DFT results

Q: What does B2GP-PLYP-D3(BJ)//ωB97X-D3(BJ) give for gas-phase negative ion formation via e⁻ + CHCl2I → CHCl2 + I⁻ (remark: not checked against measurements)?
A: The 0 K thermochemical threshold energy is -1.08 eV.

Task: estimate the PBEsol ΔSCF on r2SCAN+rVV10 geometries result for a surface Co atom (bonded to 9 Co, and to N of the adsorbate; level with the adsorbate-free surface's top heavy atom) beside intact adsorbed pyrrole on pristine cobalt (0001) substrate (surface concentration Γ = 1.19 nm⁻²) (remark: its lab check passed, but had no case like this; about the mean of a spin-split line).
Answer: XPS chemical shift of Co 2p3/2 from the substrate component -0.12 eV

Q: What does rev-vdW-DF2 give for Al[CH3CH(CH2)CH3]2 adsorbate on RhAl(110) with mixed Al/Rh termination?
A: The Bader net charge Q_ads is 0.56 e, the Δφ on adsorption at 1.01 nm² per adsorbate is -0.58 eV and the top harmonic vibrational frequency of the adsorbed species is 2987 cm-1.

Task: estimate the ωB97X-V result for the transition state of the gas-phase protolysis Ru(C2H5)Cp(CO)2 + HCOOH → Ru(C2H5)(HCOO)(CO)2 + CpH (singlet pathway).
Answer: d(H–C) of the forming bond 1.40 Å and Mayer bond order (MBO) of the H–C bond being formed 0.47

Q: What does TASK on r2SCAN geometries give for Si3Ge (space group P-4m2) with 4.17% of the Si atoms replaced by Bi (1.5×10²¹ cm⁻³) (ordered alloy, periodic array of neutral dopants, site beside 2 Si and 2 Ge, at the undoped r2SCAN lattice, site symmetry mm2, no spin-orbit coupling) (remark: the same calculation in HSE06 missed its lab check; another form is close in energy, and other methods may prefer it; the sampled k-points may miss some valleys)?
A: The optical effective mass for the same electron doping modelled by a uniform neutralising background instead of dopants is 0.450 m₀ and the unscreened plasma energy ħω_p of the undoped host at the same electron density in jellium is 2.15 eV.

Q: What does optB88-vdW//rev-vdW-DF2 give for the cleavage of the N,N'-dimethylacetamidinate ligand from NiO(Me-amd) adsorbed on Ni(111) (both fragments remaining adsorbed) (Me-amd: N,N'-dimethylacetamidinate) (remark: this method puts whole depositions too far uphill)?
A: The reaction energy at infinite separation of the adsorbed species is 0.59 eV.

Q: What does r²SCAN give for silicon substituting for copper at the metastable Σ5 (310)[001] symmetric tilt GB in θ-CuAl2 (one solute per 0.91 nm² of GB, occupying the Cu site that is most compressed) (remark: not checked against measurements)?
A: The bulk-to-segregation-site energy difference for the solute, substitutional in bulk CuAl2 as reference (negative = exothermic segregation) is 0.05 eV.

Q: What does RPBE-D3//r2SCAN+rVV10 give for H2S adsorbed on fluorinated anatase TiO2(001), with 4.7 terminal F per nm² (adsorbed without dissociation, 0.78/nm²) (remark: not checked against measurements; the real surface's reconstruction is left out)?
A: The adsorption energy (negative if bound) is -0.40 eV.

Q: What does ωB97X-D3(BJ) give for the reactant complex of the gas-phase abstraction Ni(EtCp)2 + H → Ni(cyclo[C(CHCH3)CHCHCHCH])(EtCp) + H2 (doublet)?
A: The C–H distance (bond broken in the reaction) is 1.10 Å, the MBO(C–H) for the bond broken during the reaction is 0.93, the hydrogen–hydrogen distance for the bond formed by the reaction is 2.38 Å and the Mayer bond index for the H-H bond formed by the reaction is 0.00.

Q: What does scalar-relativistic r2SCAN give for an isolated neutral Cr–Mo atom pair (Φ = V/VC, with VC the bare-nucleus Coulomb repulsion, lowest electronic state found) (remark: not checked against measurements)?
A: The ratio of the interatomic potential to the unscreened nuclear Coulomb repulsion at 0.6 Å is 0.0389, the ratio of the interatomic potential to the unscreened nuclear Coulomb repulsion at 0.7 Å is 0.0254, the ratio of the interatomic potential to the unscreened nuclear Coulomb repulsion at 0.8 Å is 0.0160, the ratio of the interatomic potential to the unscreened nuclear Coulomb repulsion at 0.9 Å is 0.0102, the ratio of the interatomic potential to the unscreened nuclear Coulomb repulsion at 1 Å is 0.00651 and the ratio of the interatomic potential to the unscreened nuclear Coulomb repulsion at 1.1 Å is 0.00409.

Q: What does r2SCAN+rVV10 give for the reaction O-SiH(NMe2)2* → O-SiH2(NMe2)* + MeN=CH2 (β-hydride elimination; following O-H* + SiH(NMe2)3 → O-SiH(NMe2)2* + HNMe2; the grafted Si is bonded to one O of the surface) on amorphous SiO2 with a surface OH concentration of 4.1 per nm² (1.45 nm² surface cell) (remark: one patch of a glass that a learned potential made)?
A: The ΔZPE‡ is -0.08 eV and the ΔE_ZPE of the reaction, with the products at infinite separation is -0.19 eV.

Q: What does PBE0-D3(BJ)//ωB97X-D3(BJ) give for dissociative electron capture by gaseous MoCl5(OH) to give MoCl4(OH)⁻ and atomic chlorine (remark: not checked against measurements)?
A: The 0 K thermochemical threshold energy is -2.61 eV.

Task: estimate the TASK on r2SCAN geometries result for cubic SiC (3C, F-43m) doped with 7.6×10²⁰ cm⁻³ As (1.56% of the C sites) (without spin-orbit coupling, periodic arrangement of neutral dopant atoms, undoped bulk r2SCAN cell dimensions) (remark: not checked against measurements).
Answer: band velocity at EF normalised to the undoped value after correction for band folding by the dopant array 1.01, band-unfolding weight on the Fermi surface 90 %, As band character at EF 1.8 % and projection of the pristine host band onto the atom the dopant replaces, at the Fermi surface 0.4 %

Task: estimate the optB88-vdW//rev-vdW-DF2 result for the H2O2/Rh(111) adsorption system (remark: the same calculation in rev-vdW-DF2 missed its lab check on binding energies; some starts fell apart, so it may be short-lived).
Answer: harmonic Gibbs free energy of adsorption at 10 Pa and 200 °C 0.44 eV, harmonic Gibbs free energy of adsorption at 10 Pa and 300 °C 0.66 eV and harmonic Gibbs free energy of adsorption at 10 Pa and 400 °C 0.88 eV

Task: estimate the LDA result for t-phase (P42/nmc) Hf0.5Zr0.5O2 with Sn dopants on 6.25% of cation sites and non-charge-compensating vacancies on 3.12% of O sites (0 GPa, Hf15Zr15Sn2O62 quasirandom supercell, single configuration) (remark: the same calculation in r2SCAN+rVV10 missed its lab check).
Answer: total energy relative to the ferroelectric orthorhombic phase (Pca21) 17.2 meV per formula unit

Task: estimate the HSE06+rVV10 on r2SCAN+rVV10 geometries result for one Sr atom on free-standing graphene with a single C vacancy whose 3 rim atoms are replaced by N (remark: not checked against measurements).
Answer: barrier to cross the sheet from its landing position 7.04 eV

Q: What does HSE06 give for hydrogen interstitial defect in amorphous In-Ga-Zn oxide of metal composition In:Ga:Zn = 1:2:1 (remark: a learned potential made the glass; not checked against measurements; the RPA puts such levels lower in energy; some of its traps are shallow in r2SCAN, and may ionise in a larger cell)?
A: The σ[ε(+1/-1)], site-to-site is 0.25 eV and the standard deviation of the (+1/-1) charge transition level over sites, after any downhill hop in each charge state is 0.25 eV.

Task: estimate the r²SCAN result for an In atom (bonded to 6 O; 4.00 Å from the defect) at interstitial H (charge -1; as a hydroxyl; nearest metals Zn at 2.4 Å, Zn at 2.5 Å, In at 2.8 Å, In at 2.9 Å and In at 2.9 Å) in amorphous indium gallium zinc oxide with an atomic ratio of In:Ga:Zn = 2:2:1 (remark: not checked against measurements; a learned potential made the glass; metals trap two of the electrons, and in HSE06 such forms are almost never as stable as charge +1; includes a lasting rearrangement of the glass; without the cell's charged background, about 0.2 eV higher per unit of positive charge; with the core hole its sign may differ).
Answer: In 1s XPS binding energy shift (initial-state approximation) referenced to the mean of all In sites in the defect-free film -0.38 eV and initial-state In 1s core-level binding energy shift relative to the same atom in the defect-free structure 0.01 eV

Q: What does rev-vdW-DF2 give for Ti(NH2)(HI)I* on N/Ti-terminated TiN(100) (remark: this method missed its lab check; some starts fell apart, so it may be short-lived)?
A: The E_form using solid Ti and HI, NH3 and H2 gases as references is -3.44 eV.

Task: estimate the RPBE on rev-vdW-DF2 geometries result for Rh adatom on a free-standing 1H-NbS2 monolayer with a V_S2 column vacancy (top and bottom S of the same column missing) (remark: the same calculation in r2SCAN+rVV10 missed its lab check).
Answer: binding energy at the global-minimum site with respect to the free atom, positive if bound 5.45 eV, saddle-point energy for permeation relative to the free atom -3.69 eV, relative energy of the deepest site (zero: adatom on pristine sheet) -1.69 eV and saddle-point energy for permeation through the sheet, relative to an adatom on the pristine sheet 0.07 eV

Task: estimate the r²SCAN result for Lu-substituted wurtzite AlN (16.7% cation-site substitution) ((0001) film, in-plane biaxial strain +1%, a single quasi-random Al40Lu8N48 configuration) (remark: the same calculation in r2SCAN+rVV10 missed its lab check).
Answer: thickness-mode electromechanical coupling coefficient kt² 13.5 %

Q: What does RPBE give for atomic O adsorbed on bare C54-TiSi2(001) (at an adsorbate coverage of 0.64 per square nanometre) (remark: not checked against measurements; the thin slab distorts; the surface is metastable, as it has a lower form)?
A: The adsorption energy (negative if bound) is -6.51 eV and the adsorption energy E_ads, with ½ E(O2) as the adsorbate reference is -3.61 eV.

Q: What does r2SCAN+rVV10 give for the band of the O-H stretch of OH bonded to Ta (3 modes per cell) on amorphous Ta2O5 surface with 4.7 OH groups per nm² (cell area 1.3 nm²) (remark: one small patch, and a learned potential made the glass)?
A: The mean bond distance of the stretching bonds is 0.961 Å and the axial component of the bond's Cartesian interatomic force constant is 50.3 eV/Å².

Task: estimate the RPBE//rev-vdW-DF2 result for CCN adsorbed on CsCl-type RuSi(110) with Ru/Si termination (remark: the same calculation in rev-vdW-DF2 missed its lab check).
Answer: formation energy w.r.t. CH4(g) + NH3(g) + H2(g) 5.22 eV

Task: estimate the PBEsol on HSE06 geometries result for a substitutional P impurity at the N site (P_N) in β-Si3N4 (charge -1, spin 1/2, on the N site with 3 Si at a mean 1.74 Å, about C1 symmetry, nucleus: Si with 3 N at 1.75 to 1.76 Å, 1 P at 2.18 Å and 1 Si at 2.45 Å, with the most spin) (remark: this charge is never the stable one).
Answer: local spin population from Voronoi analysis 0.297 electrons

Q: What does transition-state theory on rev-vdW-DF2//r2SCAN+rVV10 give for the reaction MoCp2H2 → MoH(C5H5)2* + H* (MoCp2H2 = bis(cyclopentadienyl)dihydridomolybdenum) at a full inhibitor layer of aniline (bound by aniline → C6H6N* + ½ H2; 2.0 per nm²) on clean (110) surface of tungsten (supercell area 1.48 nm², p_gas = 10 Pa) (remark: not checked against measurements; a spectator ligand has slipped on or left its metal; from a constrained structure, not a true saddle; with estimated vibrations)?
A: The log10(k/s⁻¹) from the adsorbed state at 250 °C is -0.1.

Task: estimate the ωB97M-V//ωB97X-D3(BJ) result for the CO⁺ + RuCl(CO)3 + 2e⁻ fragmentation channel of gas-phase RuCl(CO)4 under electron impact (remark: not checked against measurements).
Answer: 0 K thermochemical threshold energy 15.10 eV

Q: What does CCSD(T)//ωB97X-D3(BJ) give for the gas-phase electron-impact dissociative ionization e + MnS2 → MnS⁺ + S + 2e (remark: not checked against measurements)?
A: The 0 K thermochemical threshold energy is 10.89 eV.

Task: estimate the HSE06 result for an Al atom (bonded to 4 O at 1.75 to 1.96 Å and 1 As at 2.53 Å; 1.7 Å into the amorphous Al2O3 from the interface) in a stack of Al2O3/In0.5Ga0.5As(110) (remark: one small model of the interface; the alloy is an ordered stand-in).
Answer: ground-state intrinsic atomic orbital (IAO) charge on the aluminum atom 1.14 e

Task: estimate the a collision-limit estimate on CCSD(T)//PBE0-D3(BJ) result for the gas-phase reaction BiMe2Ph → BiMe2 + Ph (remark: not checked against measurements).
Answer: upper bound on log10(k∞/s⁻¹) at 200 °C -9.7, upper bound on log10(k∞/s⁻¹) at 300 °C -4.7 and upper bound on log10(k∞/s⁻¹) at 400 °C -1.2

Task: estimate the PBE0-D3(BJ)//ωB97X-D3(BJ) result for the gas-phase electron-impact dissociative ionization e + ZrH3(SH) → ZrH2(SH)⁺ + H + 2e (remark: not checked against measurements).
Answer: 0 K thermochemical threshold energy 10.08 eV

Task: estimate the r²SCAN result for CoSi2 (space group Fm-3m) (fluorite structure, (111)[-1-12] shear, other stress components relaxed).
Answer: G (small strain) 62 GPa